According to LAK on r2SCAN geometries, an H atom (neighbours In at 1.77 Å (which has 3 O), Ga at 1.94 Å (4 O); nearest O at 2.30 and 2.65 Å) at an O vacancy with one H 2.5 Å away (charge 0; as H on metal; the missing O was bonded to 3 In; the metals nearest to the vacant site are In at 2.1 Å, In at 2.1 Å, In at 2.2 Å, Zn at 2.9 Å and Ga at 3.5 Å) in InGaZnO4 (amorphous, quench rate = 3 K/ps) (remark: a learned potential made the glass; it may ionize in a larger cell; this form is never the stable one in HSE06) has a local s spin magnetization inside the PAW sphere of 0.027 electrons. According to rev-vdW-DF2 on r2SCAN+rVV10 geometries, the reaction Hf-O + CH3OH → Hf-OCH3 + H-O of one molecule with one Hf-O bond in amorphous HfSiO4 network (at one representative 2.19 Å Hf–O bond, attacked Hf coordinated by 7 O, leaving O by 1 Si and 2 Hf at 87° and 136° to that bond) (remark: barely checked against measurements; a learned potential made the glass; other bonds change too; probably about 0.2 eV too low, to judge by coupled cluster on molecules; the search is unsure in glasses with a metal; includes the molecule's move from another atom, where it may react more easily; the attacked bond doesn't fully break) has a transition-state energy above the molecule's lowest state beside the bond of 2.87 eV. At the ωB97M-V/C-PCM//B3LYP-D4 level, the aqueous cleavage of the Si-C bond of SiF3-CH2SiH3 (a cluster model of SiC or SiCO) by water (helped by NH3) (3 additional explicit water molecules, 1 M etchant, associative mechanism) (remark: this method missed its lab check) shows a Gibbs energy of activation at 25 °C taken as the largest increase from the reactants or any preceding minimum of 132.6 kJ/mol and a log10 of the reaction rate per bond in 1/s from the Eyring equation at 25 °C with 1 M etchant of -10.4. According to r2SCAN+rVV10, perovskite (KTaO3)_8 containing 1 substitutional Nb at Ta positions (R3m symmetry, under stress-free conditions) (remark: not checked against measurements) has a CN_eff(Ta) of 6, a largest Ta displacement magnitude u_max from ideal positions of 0.04 Å, a mean niobium–ligand distance of 1.988 Å, a shortest bond distance involving niobium of 1.949 Å, a CN_eff(Nb) of 5.9 and a largest Nb displacement magnitude u_max from ideal positions of 0.07 Å. At the r2SCAN meta-GGA level, interstitial O in CoSi2 (Fm-3m) (most stable site, O next to 2 Si, host Co displaced off the lattice sites) (remark: rough, from a coarse k-mesh) shows a trace of the relaxation volume tensor of 8.7 Å3. According to r2SCAN+rVV10//rev-vdW-DF2, bond cleavage in Mo(NH3)(PF3)5* yielding Mo(NH2)(PF3)5* and H* on the Mo/N-terminated (001) facet of β-phase Mo2N (remark: the same calculation in rev-vdW-DF2 missed its lab check) has a barrier height from the adsorbed reactant to the transition state of 0.59 eV. At the r2SCAN meta-GGA level, O diffusion along the Σ7 (21-30)[0001] symmetric tilt grain boundary in hcp Ru (remark: this method missed its lab check) shows a segregation energy from the Ru lattice interior, most stable bulk site as reference (negative = stable segregation) of -2.04 eV. According to r2SCAN+rVV10, a surface O atom (bonded to 2 Zn, and to Ta of the adsorbate; 1.4 Å below the adsorbate-free surface's top heavy atom) beside reacted TaCl5 (split into Cl4Ta (on F, O and Zn) and Cl (on Zn)) on wurtzite ZnO(10-10) fluorinated to 11.9 F/nm² (at a coverage of 0.75/nm²) (remark: the surface is metastable, as it has a lower form; other products may be lower) has a minimum O–Zn bond length of 2.01 Å, a d_max(O–Zn) of 2.05 Å and an O–Ta(ads) bond length of 1.87 Å. At the LAK on r2SCAN geometries level, an O atom (bonded to 3 Ga at 1.80 to 1.92 Å) in amorphous Ga2O3 (defect-free, quenched sample 5) (remark: such values missed their lab check; a learned potential made the glass) shows a ¹⁷O NMR quadrupolar coupling parameter C_Q of 4.49 MHz. At the rev-vdW-DF2//r2SCAN+rVV10 level, initially bare ZrN(100), after replacing 4.8 N per nm² by 2 O each (0.84 nm² cell) (remark: a rebuilt layer, which a real surface needn't reach) shows a work function of 3.72 eV and a modification-induced work function change, ΔΦ of 1.00 eV. At the r2SCAN+rVV10 level, the reaction Si-O + H2S → Si-SH + H-O of one molecule with one Si-O bond in amorphous Si2N2O network (in the product formed at one typical bond 1.64 Å long, which had 1 O and 3 N around the attacked silicon and 2 Si around the outgoing oxygen at 133° to the bond) (remark: a learned potential made the glass; the attacked bond doesn't fully break) shows a Si–O distance for the scissile bond (attacked to departing atom) of 1.84 Å, a Si–S_mol distance at the attacked Si of 2.21 Å, a S(molecule)–H(transferred) distance of 3.55 Å and a distance between the leaving O and the transferred H of 0.98 Å. At the r2SCAN meta-GGA level, a substitutional W impurity at the Hf site adjacent to a substitutional Si impurity at the Hf site in monoclinic hafnia (P21/c) (spin magnetic moments of 2 and 1 μB in charge states -2 and -3, respectively, metastable in charge state -2) (remark: the pair isn't bound at some charges; one charge would lose its carrier to a band; this method missed its lab check) shows a trap level Et − Ev (2-/3-) of 4.62 eV and a trap depth Ec − Et (2-/3-) of -0.04 eV. According to r2SCAN+rVV10, a surface O atom (bonded to Si, and to Fe of the adsorbate; 0.3 Å below the adsorbate-free surface's top heavy atom) beside the adsorbed product of the step O-Fe(C5H5)* + H2O → O-Fe(OH)* + CpH (earlier: FeCp2 binds at O-H and loses Cp as CpH) on α-cristobalite SiO2(101) with 4.9 Q³ silanols/nm² (at a coverage of 0.61/nm²) (remark: the product may have lower forms) has an internuclear distance of the oxygen-silicon bond of 1.59 Å and an O–Fe(ads) bond length of 1.83 Å. At the optB88-vdW//rev-vdW-DF2 level, the reaction Ti(CH3)Cl3* → Ti(CH3)Cl2* + Cl* on Al-terminated Al3Ti(110) precovered with 7.1 CH3 per nm² (1.4 nm² cell) (remark: the same calculation in rev-vdW-DF2 missed its lab check on clean surfaces' barriers; the layer has a lower arrangement that the search missed; the surface itself rearranges; the layer rearranges into a higher form than its reference, and a lower one may exist; the search may have missed a lower arrangement of the layer; the layer is metastable; a lower path may have been missed; only an estimate, as no saddle converged) shows a transition-state energy referenced to the vapor-phase reactant of 1.22 eV. At the PBEsol ΔSCF on HSE06 geometries level, a Si atom (bonded to 5 O at 1.69 to 1.79 Å; bonded to the added O; 2.1 Å into the amorphous SiO2 from the interface) at interstitial O (charge -2; 1.6 Å into the amorphous SiO2 from the interface) in a stack of a-SiO2 on a-InGaZnO4 (remark: atoms' shifts narrowly missed their lab check; one small model of the interface; includes a wider rearrangement of the stack; atoms move off their sites; the frozen core made Si's shifts 12% too large in test molecules) shows a Si 2p chemical shift from the average binding energy in the bulk-like region of the amorphous SiO2 in the absence of the defect of -0.93 eV, an initial-state contribution to the Si 2p core-level shift relative to the mean line position inside defect-free amorphous SiO2 of -0.51 eV and a final-state contribution to the Si 2p core-level shift relative to the mean line inside defect-free amorphous SiO2 of -0.42 eV. According to LAK on r2SCAN geometries, an O atom (bonded to 4 Zn; 2.90 Å from the defect) at an O vacancy (charge 0; the missing O was bonded to 1 In and 3 Zn; nearest metals Zn at 1.7 Å, Zn at 1.9 Å, Zn at 2.0 Å, In at 2.6 Å and Zn at 3.1 Å) in a-InZnO (In:Zn = 1:5) (remark: such values missed their lab check; a learned potential made the glass; it may ionize in a larger cell) has a ¹⁷O NMR quadrupolar coupling parameter C_Q of 2.76 MHz.